a free-standing (110) film of 8 cation layers cut from polar orthorhombic (Pca21) Hf0.5Zr0.5O2, polar axis c, Hf and Zr in alternate planes, with 3 × (O added as a peroxide) on each face per 37 Å² cell by r2SCAN+rVV10 (remark: not checked against measurements) => average bond length d_avg of O coordinated to 3 metal atoms at the surface with higher E_vac 2.08 Å, ⟨q_Bader⟩ of O bound to 3 cations at the higher-E_vac surface -1.29 e, mean bond length of peroxide O bound to 1 cation (at the face with the higher vacuum level) 2.00 Å, mean Bader charge of peroxide O bound to 1 cation (at the face with the higher vacuum level) -0.57 e, mean bond length of peroxide O bound to 2 cations (at the face with the higher vacuum level) 2.18 Å, mean Bader charge of peroxide O bound to 2 cations (at the face with the higher vacuum level) -0.60 e
In2O3 with an amorphous structure, O atom (bonded to 4 In; 3.34 Å from the defect) at interstitial H (charge -1; as H on metal; nearest metals In at 1.9 Å, In at 2.0 Å, In at 2.8 Å, In at 2.8 Å and In at 3.3 Å) by DFT-r2SCAN (remark: such values missed their lab check; a learned potential made the glass; usually not the lowest form at this charge) => C_Q(¹⁷O) 2.14 MHz, EFG tensor asymmetry 0.70
amorphous SiO2 with 4.1 OH per nm², carrying the product of O-H* + Ru(C6H6)(chd) → O-Ru(C6H6)(chd·H)*, reaction Ru(C6H6)(chd·H)* + H2 → RuH(C6H6)(chd·H)* + H* (with that H on an atom that held the fragment, and then RuC12H16 leaves to the gas), surface cell area 1.45 nm², p = 10 Pa by transition-state theory on ωB97M-V//r2SCAN+rVV10 (remark: not checked against measurements; one patch of a glass that a learned potential made; the precursor's own reaction is doubtful; the reference surface relaxed to a lower form; the slab has a lower form; with estimated vibrations) => activation energy from the local Arrhenius slope for gaseous product desorption at 250 °C 1.35 eV, base-10 logarithm of the product desorption rate constant in s⁻¹ at 250 °C 6.1
4H-SiC(000-1) with one C–H bond at every outermost C atom, band of the C-H stretch of CH bonded to three Si (12 modes per cell), 1.0 nm² per periodic cell by r2SCAN+rVV10 (remark: not checked against measurements) => IR intensity per cell with the field normal to the surface 31 km/mol
ML NbOBr2 (structure type: NbOI2), at +4% strain along the halogen-bridged axis with the other axis held, relaxed from a polar start by HSE06 on r2SCAN+rVV10 geometries (remark: not checked against measurements) => computed E_gap 1.68 eV
MoBr3 on Mo(321) by optB88-vdW//rev-vdW-DF2 (remark: the same calculation in rev-vdW-DF2 missed its lab check; some starts fell apart, so it may be short-lived) => adsorption energy E_ads (negative = bound) -5.92 eV, energy of formation from Mo(s), HBr(g) and H2(g) -5.35 eV
atomic O on the Ru(10-10) surface, 1.4 O atoms/nm², most stable site by r2SCAN+rVV10 on rescaled rev-vdW-DF2 geometries (remark: the same calculation in rev-vdW-DF2 missed its lab check on pure metals) => E_ads(O) vs. H2O(g) − H2(g) (exothermic if < 0) -0.47 eV
CaPd2P2 (I4/mmm), r2SCAN structure by r2SCAN with spin–orbit coupling + Boltzmann transport with a constant relaxation time (remark: the same calculation in r2SCAN missed its lab check on Hall coefficients for a constant mean free path; the mean Hall coefficient's sign depends on the scattering that is assumed) => weak-field ordinary Hall coefficient at 295 K with the magnetic field along the a axis -0.750 ×10⁻¹⁰ m³/C, ordinary weak-field Hall coefficient at 295 K with the field along the c axis (negative for electron-like carriers) 0.682 ×10⁻¹⁰ m³/C, direction-averaged ordinary low-field Hall coefficient R_H at 295 K (negative for electrons) -0.273 ×10⁻¹⁰ m³/C
otherwise H-covered Si(001)-2×1, band of the symmetric Si-H stretch of SiH3 bonded to Ge (2 modes per cell) at the reacting site after the step Si2H6(g) → SiH3* + SiH3* (at neighbouring atoms of two dimers in one row (bare Ge and bare Ge)), 2.4 nm² cell by DFT-PBEsol (remark: not checked against measurements; the product may have lower forms) => IR intensity per cell with the field normal to the surface 34 km/mol
SiO2 on Si(001) (model 3), O atom (bonded to 2 Si at 1.65 Å with an angle of 129°; 2.7 Å from the defect's centre; 1.0 Å into the Si from the interface) at a Si dangling bond (backed by three Si, a centre of the Pb family) with added OH (charge 0; 0.3 Å into the Si from the interface) in a stack by PBEsol ΔSCF on HSE06 geometries (remark: atoms' shifts narrowly missed their lab check; one small model of the interface; includes a wider rearrangement of the stack; atoms move off their sites) => defect-induced shift in the O 1s binding energy of the same atom 0.43 eV, O 1s ΔBE, initial-state part (with defect minus without, same atom) 0.49 eV, O 1s ΔBE, final-state part (with defect minus without, same atom) -0.06 eV
aqueous conversion of [Zn(NO3)(H2O)5]⁺ (octahedral, singlet, ligand bound by 1 O) to [Zn(NO3)(H2O)4]⁺ (octahedral, singlet, ligand bound by 2 O), balanced by liquid water; ligand, in any protonation state: nitrate by LC-ωPBE-D3(BJ)/SMD//B3LYP-D4 with no outer waters (remark: not checked against measurements) => ΔG°(25 °C) -8.0 kJ/mol
a-InGaZnO4 at a low density of 5.53 g/cm³, O atom (bonded to 3 Ga; 3.58 Å from the defect) at interstitial H (charge -1; as H on metal; nearest metals Zn at 1.6 Å, Zn at 1.7 Å, In at 3.2 Å, In at 3.4 Å and Zn at 3.4 Å) by HSE06 on r2SCAN geometries (remark: such values missed their lab check; a learned potential made the glass; usually not the lowest form at this charge) => C_Q(¹⁷O) 5.82 MHz
aqueous cleavage of the Sn-O bond of Sn(OH)3-OGa(OH)2(H2O) (a cluster model of an oxide of In, Ga, Zn or Sn, such as IGZO or ITO) by H3PO4, 3 added explicit waters, c(etchant) = 1 mol/L, via initial addition of the new group to the metal by ωB97M-V/SMD//B3LYP-D4 (remark: this method missed its lab check; rough, as its top isn't a saddle; the metal has fewer neighbors than in many solids, so may react far more easily than its film; the metal may hold too few waters; ωB97M-V's barriers on metals are below measured ones; forms with a further bridge, which can be much lower, were left out) => gas-phase electronic energy component of the Gibbs free energy of activation at 25 °C 137.8 kJ/mol, continuum solvation contribution to the Gibbs energy of activation at 25 °C -75.9 kJ/mol, zero-point correction to the Gibbs free energy barrier at 25 °C -3.6 kJ/mol, thermal enthalpy term in the activation free energy at 25 °C -2.7 kJ/mol, entropic contribution (−TΔS‡) to the Gibbs free energy of activation at 25 °C 5.0 kJ/mol
S vacancy with added 2 F near the interface of amorphous SiO2 on monolayer MoS2, 1.5 Å from interface 1, on the MoS2 monolayer side by HISS (remark: one site in one model; one charge is only metastable; the defect moves or rebonds away from this site; includes a wider rearrangement of the stack; the same calculation in HSE06 missed its lab check) => E_t − E_V (-1/-2, ML MoS2) 2.26 eV
oxygen vacancy near the a-Al2O3/a-InGaZn4O7 interface, 3.0 Å deep in the a-Al2O3 layer measured from interface 1, bonded to 3 Al by TASK (remark: one site in one model; shallow levels aren't counted; the defect moves or rebonds away from this site; a lower structure may be missing) => stable charge state across the a-InGaZn4O7 band gap 2 e
gaseous GaH3(NH2Me) by PBE0-D3(BJ) => electric dipole moment 4.94 D, HOMO level -7.47 eV, computed E_LUMO − E_HOMO 6.79 eV, ZPE 231.0 kJ/mol, entropy at 298 K and standard pressure 322 J/(mol K), harmonic frequency of the strongest IR band 1910 1/cm
gaseous GeCl2I, name: dichloroiodogermyl radical by B2GP-PLYP-D3(BJ)//ωB97X-D3(BJ) (remark: not checked against measurements) => ionisation energy (vertical) 8.98 eV, adiabatic ionization energy (AIE) 8.09 eV, adiabatic EA 3.77 eV
beta-silicon nitride (No. 176), Sn at an interstitial site, at the lowest point of the migration energy curve by DFT-PBEsol (remark: not checked against measurements) => minimum principal component of the elastic dipole tensor, charge state +2, Fermi level at the valence band maximum (positive for expansion) -1.2 eV, middle principal elastic dipole moment at charge +2, Fermi level at VBM (sign convention: positive expands the crystal) 15.5 eV, largest elastic dipole eigenvalue at charge +2, Fermi energy at the valence-band maximum (positive if the lattice expands) 15.5 eV
intermediate in the gas-phase ligand-exchange reaction HfI4 + Al(CH3)3 → Hf(CH3)I3 + Al(CH3)2I, 2S+1 = 1, both reactant-side and product-side bonds present by PBE0-D3(BJ)//ωB97X-D3(BJ) (remark: not checked against measurements) => enthalpy relative to the separated reactants at 298 K -70.3 kJ/mol
tungsten (No. 229), Pb substituting for W at the unstable stacking fault for 1/2[11-1] slip on (112) by PBEsol on r2SCAN geometries (remark: not checked against measurements) => E_seg at the site nearest the fault plane, negative for binding -1.442 eV
monoclinic hafnium oxide (No. 14), complex formed by H at an interstitial site and H at an interstitial site, total spin moment of 1 μB in the +1 charge state and 0 μB in the 0 charge state, with a metastable structure in the +1 charge state by DFT-HSE06 (remark: one charge is never the lowest (negative U); one vibration describes it poorly; such barriers missed their lab check, and real ones can be far lower) => height of the crossing point above the initial-state minimum in the configuration coordinate diagram, electron capture at q = +1 0.02 eV
single Sc atom on freestanding 1H-TaS2 monolayer with one S vacancy in the top S layer by rev-vdW-DF2 (remark: not checked against measurements) => penetration barrier from above, relative to the landing site 2.71 eV, E_b(bottom→top) through the sheet, referenced to the landing site 2.74 eV
7.6×10²⁰ cm⁻³ Sb-doped SiC (polytype 3C, F-43m, C-site dopant fraction 1.56%), periodically repeated neutral dopants, lattice constants fixed at the undoped r2SCAN values, no SOC by DFT-r2SCAN (remark: not checked against measurements; the Fermi level is uncertain) => E_F − E_C 0.366 eV
gas-phase reaction IrCp(cod) → Ir(cod) + Cp, cod: 1,5-cyclooctadiene by PBE0-D3(BJ) (remark: not checked against measurements) => bond dissociation enthalpy (BDE) at 298 K 468.4 kJ/mol, reaction entropy at 298 K and 1 bar 211 J/(mol K)